Crystal & Symmetry & Case & Functional & Result \\
\hline
La₄PbTe₃ & I4/mmm & - & r2SCAN & G 29 GPa; modulus of elasticity in tension 74 GPa \\
BZT (barium zinc tantalum oxide) & - & - & the Bethe-Salpeter equation for an X-ray absorption spectrum (on r2SCAN's bands) & σ_abs at the first O K-edge XAS peak (BSE) 1.81 Mb \\
In₂O₆SnZn & R3 & - & r2SCAN+rVV10 & K0 183 GPa \\
In₅Mg₇ & Cmmm & spin-orbit: if heavy & anisotropic Eliashberg theory in r2SCAN & superconducting transition temperature from anisotropic Eliashberg theory in r2SCAN, including any correction for spin-orbit coupling 0.3 K \\
InLa₅Te₄ & I4/m & - & Meep, on r2SCAN+rVV10 & ER of the wire-grid polarizer (WGP) at 365 nm 14.4 dB; optical transmission through the wire-grid polarizer (WGP) at 365 nm 73 % \\
O₅VW & P4/n & - & r2SCAN+U+rVV10 & K0 36 GPa \\
Zn3BeS4 & I-42m & - & HSE06 & theoretical direct gap Eg^dir 4.06 eV \\
CHf₄O & P2₁/c & - & r2SCAN & density ρ 13.11 g/cm³; energy above the lowest-energy combination of other phases 58 meV/atom; E_coh per atom 7.34 eV atom⁻¹; DOS at EF 0.31 per eV per atom \\